| compound | symmetry | system | theory | remark | result | experiment |
|---|---|---|---|---|---|---|
| Cs<sub>2</sub>PbCl<sub>4</sub>Br<sub>2</sub> | I4/mmm, #139 | using the Cs<sub>2</sub>GeCl<sub>4</sub>Br<sub>2</sub> cell parameters | DFT-r2SCAN | - | theoretical E<sub>gap</sub> 1.0 eV | - |
| In2AlP2As | I-4m2 | - | DFT-r2SCAN | - | ΔE<sub>f</sub> -0.5 eV atom⁻¹ | - |
| tungsten aluminum oxide (WAlO<sub>4</sub>) | C2/m, #12 | (010)-plane biaxial strain: +1% | DFT-r2SCAN | - | frequency of the lowest Γ-point optical mode (negative values denote imaginary frequencies) 155.9 cm^-1 | - |
| NbMoSi4 | C2/m | - | SevenNet-l3i5 (machine-learned potential) | - | atomic volume 14 Å³/atom | - |
| calcium lanthanum telluride (CaLa<sub>2</sub>Te<sub>3</sub>) | P-3m1, #164 | under +1.8% shear between [0001] and [1-100] | PET-OMat-S (machine-learned potential) | - | E(ε) − E(0) 1.328 meV atom⁻¹; shear stress σ<sub>s</sub> 0.698 GPa | - |
| strontium ruthenium phosphide (SrRuP) | P4/nmm, #129 | - | DFT-PBEsol | - | elastic tensor component C<sub>33</sub> 35.75 GPa; elastic tensor component C<sub>44</sub> 16.77 GPa; Poisson's ratio (Hill) 0.201; longitudinal sound velocity v<sub>l</sub> (polycrystalline) 4.106 km/s; isotropic aggregate V<sub>S</sub> 2.511 km/s; θ<sub>D</sub>^el 288.5 K | - |
| Ba<sub>2</sub>Bi<sub>2</sub>O<sub>2</sub>S<sub>3</sub> | C2/m, #12 | (100)-plane biaxial strain: -1.5% | DFT-r2SCAN | - | lattice parameter a 13.76 Å; b lattice parameter 4.019 Å; c-axis lattice parameter 9.691 Å; ρ<sub>calc</sub> 6.180 g cm⁻³; avg. NN distance r<sub>NN</sub> 2.435 Å; smallest first-neighbour distance of oxygen 2.064 Å | - |
| titanium nitride (TiN) | Cmcm, #63 | using the MoN cell parameters | r2SCAN+SOC | - | theoretical E<sub>gap</sub> 0.0 eV | unstrained TiN (rock-salt (B1), Fm-3m): band gap 0 eV (a metal, no gap) |
| Ti<sub>2</sub>InC MAX phase | - | -2.25% strain along [0001], no Poisson relaxation | LDA (VWN) | - | theoretical E<sub>gap</sub> 0.0 eV | unstrained Ti2InC (P63/mmc): band gap 0 eV (a metal, no gap) |
| MnZnO2 | P-4m2 | - | r2SCAN+rVV10 | - | net spin moment 1.2 μB per atom | - |
| Sr<sub>2</sub>Au<sub>3</sub>Ga intermetallic | Pmm2, #25 | - | DFT-PBEsol | - | frequency of the lowest Γ-point optical mode (negative values denote imaginary frequencies) 50.78 cm^-1 | - |
| FeNi<sub>4</sub> intermetallic | Immm, #71 | (100)-plane biaxial strain: +1.5% | PET-OMat-S (machine-learned potential) | - | E(ε) − E(0) 5.779 meV atom⁻¹; mean in-plane stress (negative in compression) 5.511 GPa | - |
| NbRu<sub>5</sub> intermetallic | P-62m, #189 | - | DFT-HSE06 | - | near-Fermi-level density of states (DOS, window half-width ≈ 0.2 eV) 0.777 states/eV per atom; G<sub>VRH</sub> 165.0 GPa; E<sub>Hill</sub> 421.6 GPa; elastic tensor component C<sub>11</sub> 521.2 GPa; elastic tensor component C<sub>12</sub> 225.4 GPa; elastic tensor component C<sub>13</sub> 189.9 GPa | - |
| TiNi<sub>2</sub> intermetallic | Cmcm, #63 | - | DFT (LDA) | doubtful: the average over energy may be far from the value at the Fermi level itself, and can even change the other way | near-Fermi-level density of states (DOS, window half-width ≈ 0.2 eV) 0.895 states/eV per atom | - |
| yttrium vanadium oxide (YVO<sub>4</sub>) | P4/nbm, #125 | - | r2SCANh | - | theoretical E<sub>gap</sub> 3.5 eV | YVO4 (I41/amd): band gap 3.5 eV |
| Mo6PtGa | Pm-3 | - | DFT-PBEsol | - | ρ(300 K) 46 μΩ-cm | - |